| Crystal | Symmetry | System | Method | Result |
|---|---|---|---|---|
| CsVMo2O8 | P-3 | Nb substituting for Mo, 1 in 6 | r²SCAN | net spin moment of the cell 5 μB |
| orthorhombic Sr2SnO4 | No. 64 | (110) face, 5.2 Å film | GGA-PBEsol | electron affinity 2.27 eV |